First-principles data

Calculations on the ligand transfer F* + BCl3 → Cl* + BFCl2, which hands Cl to a top Al atom (originally bonded to 2 O and 2 F) on fluorinated (0001)-oriented alpha-phase Al2O3, fluorine areal density 10.2×10¹⁴ cm⁻² (1.37 nm² cell) with r²SCAN+rVV10 (remark: the starting site has a lower form) yield a length of the new Cl-Al bond in the product of 2.06 Å.